According to DFT-HSE06, AgLiSc<sub>2</sub>Se<sub>4</sub> (space group #82) has a computed energy band gap of 2.84 eV.